Computed values

Compound	Case	Theory	Remark	Result
Ru (0001), bare	reaction Hf(NEtMe)4 → Hf(NEtMe)3* + NEtMe* (Hf(NEtMe)4 = tetrakis(ethylmethylamido)hafnium) at a full inhibitor layer of pyridine (bound by pyridine → pyridine*; 2.5 per nm²), 10 Pa gas pressure, 1.57 nm² cell	transition-state theory on optB88-vdW//r²SCAN+rVV10	not checked against measurements; an unconfirmed saddle; the inhibitors move aside, over an unknown barrier; with estimated vibrations	log10 of the rate constant of the reaction from the adsorbed state in s⁻¹ (250 °C) 3.6
isolated neutral Li–Pb atom pair	lowest-energy spin-unrestricted solution found	scalar-relativistic r²SCAN	-	net number of unpaired spins (0.125 Å apart) 1; net number of unpaired spins (0.15 Å apart) 1; net number of unpaired spins (0.2 Å apart) 1; net number of unpaired spins (0.25 Å apart) 1; net number of unpaired spins (0.3 Å apart) 1; net number of unpaired spins (0.35 Å apart) 1
gaseous Ru(allyl)(CO)3	name: (allyl)tricarbonylruthenium	binary-encounter-Bethe (BEB) theory on Hartree-Fock orbitals with an ωB97M-V threshold	not checked against measurements; Hartree-Fock's electronic state may differ from DFT's	electron-impact ionization rate coefficient (Maxwellian electrons, kT = 2 eV) 6e-16 m³/s; electron-impact ionization rate coefficient (Maxwellian electrons, kT = 3 eV) 3.9e-15 m³/s; electron-impact ionization rate coefficient (Maxwellian electrons, kT = 5 eV) 2.3e-14 m³/s; electron-impact ionization rate coefficient (Maxwellian electrons, kT = 10 eV) 1.2e-13 m³/s
CH<sub>2</sub>CH(O)CHCH* → CH<sub>2</sub>CH(O)CHC* + H* on Ir(111)	-	RPBE//rev-vdW-DF2	-	activation barrier from the adsorbed reactant 0.17 eV